Calculated properties

When C16H16BLiO20 (I-4) is calculated with r²SCAN+rVV10 shifted to the HSE06 gap, the refractive index n (λ → ∞) is 1.54, the ε_inf is 2.36, the index of refraction at 589 nm is 1.55, the zero-frequency electronic birefringence Δn(0) is 0.076, the Δn(589 nm) is 0.082 and the νd is 64.
When F6GaKMg (No. 74) is calculated with r²SCAN shifted to the HSE06 gap, the refractive index n (λ → ∞) is 1.37, the ε_inf is 1.88, the index of refraction at 589 nm is 1.38, the zero-frequency electronic birefringence Δn(0) is 0.003, the Δn(589 nm) is 0.004 and the νd is 110.
When ordered BaTe0.5S0.5 (No. 59) is calculated with r²SCAN+rVV10 shifted to the HSE06 gap, the refractive index n (λ → ∞) is 2.24, the ε_inf is 5.03, the index of refraction at 589 nm is 2.41, the zero-frequency electronic birefringence Δn(0) is 0.005, the Δn(589 nm) is 0.016 and the direct optical absorption onset E_onset at 1 μm⁻¹ is 2.64 eV.
When Dy2K3O6Pm (No. 12) is calculated with r²SCAN shifted to the HSE06 gap, the refractive index n (λ → ∞) is 1.82, the ε_inf is 3.30, the index of refraction at 589 nm is 1.84, the zero-frequency electronic birefringence Δn(0) is 0.079, the Δn(589 nm) is 0.085 and the νd is 40.